DFT results

clean (111) surface of platinum, intact adsorbed MoO2Cl2, surface coverage 0.94 nm⁻² by r²SCAN on r²SCAN+rVV10 geometries (remark: partly dissociated, with a bond stretched by over 18%) => post-adsorption work function φ 6.01 eV